We ran r²SCAN+rVV10 on Ag$_{2}$F (01$\bar{1}$1) on an InSb (110) substrate (remark: this method failed a lab check: work of separation) and found that its work of separation (WoS) is 1.25 J/m². We ran dielectric-dependent PBE0 on amorphous Hf0.6Be0.4O1.6 on 4H-SiC (remark: a learned potential made the glass) and found that its calculated band-gap energy of the gate insulator is 6.321 eV. When AuSn (10$\bar{1}$0) on a LaZn$_{5}$ (10$\bar{1}$0) substrate is calculated with r²SCAN+rVV10, the work of separation (WoS) is 2.28 J/m², the shortest interatomic distance across the interface is 2.57 Å and the work function of AuSn minus that of LaZn$_{5}$ is 0.19 eV. We ran r²SCAN+rVV10 on In (101) on an AgCu$_{2}$PS$_{4}$ (010) substrate (remark: this method failed a lab check: work of separation) and found that its work of separation (WoS) is 0.45 J/m². We ran r²SCAN+rVV10 with HSE06 band edges on ZrTe$_{2}$ (0001) on top of SrCO$_{3}$ (001) (remark: this method failed a lab check: a barrier's change between two metals on one substrate) and found that its electron injection barrier is 5.15 eV and its hole injection barrier is 1.25 eV. We ran r²SCAN with HSE06 band edges on an IrGe contact to AlGaN$_{2}$ (10$\bar{1}$0) (remark: this method failed its lab check) and found that its electron injection barrier is 1.46 eV and its hole injection barrier is 2.73 eV. When Y5Ge3 on Ge(001) is calculated with r²SCAN, the γ$_{int}$ is 0.21 J/m². We ran r²SCAN on B in place of Si at the interface of WSi2(110) on Si(001) (1.12×10¹⁴ per cm²) (remark: an idealized interface; this method failed its lab check) and found that its site energy w.r.t. the main interface site (substitutional, bulk-like Si) is 1.14 eV, its relative energy (Si site in the 7th atomic layer of Si vs. main interface site) is 1.03 eV, its ΔE (substituting for Si in Si atomic layer 3, relative to the main interface site) is 0.60 eV, its energy change on moving the impurity from the main interface site to a substitutional site in the second atomic layer of Si is 0.73 eV, its E(Si site, 1st atomic layer of Si) − E(main interface site) is 0.00 eV and its interface Si-site substitution energy relative to the main interface site is 0.71 eV. We ran r²SCAN+rVV10 on a SnSe/In2Se3-oct van der Waals heterostructure (remark: unreliable, as it has next to no gap) and found that its interlayer binding energy is 19.47 meV/Å², its interlayer distance is 3.267 Å and its dipole-induced potential step at the interface is -0.66 eV. When TaB$_{2}$ (10$\bar{1}$1) on a TiS$_{3}$ (001) substrate is calculated with r²SCAN+rVV10 (remark: this method failed a lab check: work of separation), the work of separation (WoS) is 0.97 J/m². When Cmcm Nb2B3(010) on Pn-3m Cu2O(111) is calculated with r²SCAN+rVV10, the shortest interatomic distance across the interface is 2.06 Å and the interfacial dipole shift is -0.41 eV. We ran r²SCAN+rVV10 on NbIr (110) on a GaSb (100) substrate (remark: this method failed a lab check: work of separation) and found that its work of separation (WoS) is 3.02 J/m². When InP (110) on an AlAs (110) substrate is calculated with r²SCAN+rVV10, the interfacial separation energy per unit area is 1.90 J/m², the shortest interatomic distance across the interface is 2.35 Å and the potential step due to the interface dipole is -0.02 eV. When amorphous Al2O3 on InAlAs2(001) is calculated with r²SCAN with dielectric-dependent hybrid r²SCAN band edges (remark: a learned potential made the glass; this method failed its lab check), the valence band step from Al$_{2}$O$_{3}$ to InAlAs$_{2}$ is 4.35 eV and the barrier from the valence band of InAlAs$_{2}$ to the conduction band of Al$_{2}$O$_{3}$ is 3.01 eV. We ran HSE on Be substituting for Ga at the Pd(001)/GaAs(001) interface (1.56×10¹⁴ per cm²) (remark: a nearly equal site gives another shift; a coarse k-mesh; a lone dopant may differ; an idealized interface; the same calculation in r2SCAN failed its lab check on Si and Ge) and found that its Schottky barrier height change for electrons relative to the clean interface is 0.01 eV. When a Cu$_{2}$HgGeS$_{4}$ (001)/GaAs (100) stack is calculated with r²SCAN+rVV10 with HSE06 band edges, the valence band step from GaAs to Cu$_{2}$HgGeS$_{4}$ is -1.12 eV and the conduction band step from GaAs to Cu$_{2}$HgGeS$_{4}$ is -1.34 eV. When P41212 SiO2(100) on Pm-3m FeCo(110) is calculated with r²SCAN+rVV10 (remark: this method missed its lab check), the film material's bulk k-value (static, out-of-plane) is 4.10 and the clamped-ion bulk permittivity of the film material in the film thickness direction is 2.25. When AlInAs$_{2}$ (100) [zincblende (110)] on a Si$_{2}$CN$_{4}$ (100) substrate is calculated with r²SCAN+rVV10, the work of separation (WoS) is 1.12 J/m², the shortest interatomic distance across the interface is 1.85 Å and the interfacial dipole shift is -0.87 eV. We ran r²SCAN+rVV10 with HSE06 band edges on a PtS$_{2}$ (0001)/TeO$_{3}$ (0001) stack and found that its valence band step from TeO$_{3}$ to PtS$_{2}$ is 2.72 eV and its conduction band step from TeO$_{3}$ to PtS$_{2}$ is 0.78 eV. We ran r²SCAN+rVV10 on Ir$_{2}$P (100) on a Ba$_{3}$MgNb$_{2}$O$_{9}$ (01$\bar{1}$1) substrate and found that its shortest interatomic distance across the interface is 2.12 Å and its interfacial dipole shift is 0.36 eV. When the interface between HfSiO$_{4}$ and Si$_{3}$Ge is calculated with r²SCAN (remark: a learned potential made the glass; this method failed its lab check), the ρ (insulator) is 5.170 g/cm^3 and the high-frequency dielectric constant of the insulator is 2.932. We ran r²SCAN on the Ta host with Hf solute at T = 800 K and found that its free energy of grain boundary segregation is -0.517 eV, its minimum segregation energy is -0.661 eV and its solute-induced volume change ΔV per solute atom is 3.431 Å3. We ran r²SCAN on a LaIr$_{5}$ contact to 3C-SiC (001) and found that its γ$_{int}$ is 0.71 J/m². We ran a dielectric-dependent hybrid+SOC on the β-AlIn$_{0.25}$Ga$_{0.75}$O$_{3}$/β-(Al$_{0.25}$Ga$_{0.75}$)$_{2}$O$_{3}$ heterojunction grown on β-Ga$_{2}$O$_{3}$($\bar{2}$01) (remark: this method failed a lab check: barrier for holes) and found that its valence band step from β-(Al0.25Ga0.75)2O3 to β-AlIn0.25Ga0.75O3 is -0.024 eV. We ran r²SCAN+rVV10 with HSE06 band edges on a NiO (100)/MgS (100) stack and found that its valence band step from MgS to NiO is -0.10 eV and its conduction band step from MgS to NiO is 0.70 eV. We ran r²SCAN+rVV10 on the AuIn$_{2}$ (111)–1L-Bi$_{2}$Se$_{3}$ interface and found that its energy per unit area to separate the interface into unrelaxed slabs is 0.521 J/m², its interlayer distance is 2.577 Å, its WF of the contact is 4.212 eV and its VL shift on addition of the two-dimensional layer is 0.383 eV. We ran r²SCAN on a MgAu contact to ZnS (001) and found that its γ$_{int}$ is -0.13 J/m². When Pb(111) on NaTaO3(001) (orthorhombic perovskite structure) is calculated with r²SCAN+rVV10 with HSE06 band edges, the electron injection barrier is 0.20 eV. We ran r²SCAN+rVV10 on ThTe (110) on a BiS$_{2}$ (110) substrate (remark: this method failed a lab check: work of separation) and found that its work of separation (WoS) is 2.31 J/m². When Pd on AlSb(110) is calculated with r²SCAN, the γ$_{int}$ is -3.13 J/m². When MoGe$_{2}$ (001) on a monoclinic ZrO$_{2}$ (11$\bar{1}$) substrate is calculated with r²SCAN+rVV10, the shortest interatomic distance across the interface is 2.02 Å and the interfacial dipole shift is 0.38 eV. When the interface between Sm$_{0.6}$Lu$_{0.4}$O$_{1.09}$N$_{0.27}$ and 4H-SiC is calculated with r²SCAN (remark: a learned potential made the glass), the ρ (insulator) is 7.958 g/cm^3 and the high-frequency dielectric constant of the insulator is 4.501.